| crystal | symmetry | case | theory | remark | total magnetic moment per atom [μB per atom] | measured |
|---|---|---|---|---|---|---|
| CoIn2Sc3 | P4/mmm, #123 | (110) plane strained biaxially by -2.4% | r²SCAN | - | 0.1 | - |
| erbium oxysulphide | P-3m1, #164 | - | HISS | - | 1.2 | - |
| AlFe4GaPt4 | P2/m, #10 | - | DFT-LDA | - | 1.1 | - |
| Mn2PtW | P4/mmm, #123 | - | DFT-LDA | - | 0.4 | - |
| Co4MnSc | F-43m, #216 | same cell size and shape as YMnCo4 | OFR2 | - | 1.6 | - |
| Heusler AlCo2Nb | - | - | WC | - | 0.5 | saturation moment per atom 0.338 μB (L2_1) |
| Mn2Sn2Y | I4/mmm, #139 | - | HSE | not the ground state | 1.6 | - |
| WCo5 | P-62m | on the lattice of CuCo5 | AM05 | - | 0.5 | - |